Co6TiTa (Pmm2, no. 25), -1% isotropic strain within the (001) plane by r2SCAN (remark: doubtful) → electronic DOS in a window of about ±0.2 eV centered on the Fermi energy 0.762 states/eV per atom, spin polarisation in the vicinity of the Fermi level -44.76 %, largest local magnetic moment (spin contribution) 1.606 μB, E_strain 2.726 meV per atom, avg. in-plane stress (+ = tension) -3.702 GPa
PtNbTi2 (Ama2, no. 40) by PBEsol → electronic DOS in a window of about ±0.2 eV centered on the Fermi energy 0.769 states/eV per atom
Pd2CoIn (P4/mmm) by r2SCAN+SOC → electronic DOS in a window of about ±0.2 eV centered on the Fermi energy 0.413 states/eV per atom, largest local magnetic moment (spin contribution) 1.969 μB, largest orbital moment magnitude on any atom 0.086 μB
NiPt2Fe (P4/mmm, no. 123), +0.75% isotropic strain within the (001) plane by rMS-RPBEl → electronic DOS in a window of about ±0.2 eV centered on the Fermi energy 0.665 states/eV per atom, mean magnitude of the group velocity on the Fermi surface 4.084 10⁵ m/s, spin polarisation in the vicinity of the Fermi level -55.53 %, largest local magnetic moment (spin contribution) 3.352 μB, E_strain 1.395 meV per atom, avg. in-plane stress (+ = tension) 2.317 GPa